DFT results

Within DFT (PBE), HfTiO4 [P21/m, no. 11] (under biaxial strain of +2.4% in the (010) plane, other dimensions fixed) is found to have a me* of 1.51 m₀.
Within WC, 1:2 ordered perovskite Ba3MgNb2O9 is found to have a me* of 0.72 m₀.
Within DFT (PBE), Na2TaNbO6 [R3, no. 146] (biaxially strained by -0.75% in the (0001) plane) (remark: doubtful: the k-points may have missed a band edge, or a crossing of bands) is found to have a me* of 2.71 m₀.
Within DFT-LDA, β-Zn2V2O7 (remark: doubtful) is found to have a me* of 1.30 m₀.